## HfO2(-111) (monoclinic, fluorinated, F coverage 18.3 nm⁻²), surface F atom (bonded to Hf; 0.5 Å below the adsorbate-free surface's top heavy atom) beside intact adsorbed ClF3, at a coverage of 0.76/nm²
r2SCAN+rVV10 results
remark: the surface is metastable, as it has a lower form; partly dissociated, with a bond stretched by over 18%; a bond of the surface opens
bond length F-Hf: 1.91 Å